DFT results

PET-OMAD-S (machine-learned potential) predicts that the (11$\bar{2}$0) GaBAsSb surface [#160] (d$_{slab}$ = 3.8 Å) has an E$_{surf}$ of 0.65 J/m².
SevenNet-l3i5 (machine-learned potential) gives the (1 1 0) facet of Sc$_{3}$In$_{2}$N$_{5}$ (scandium indium nitride) [#139] (d$_{slab}$ = 4.5 Å) an E$_{surf}$ of 0.82 J/m².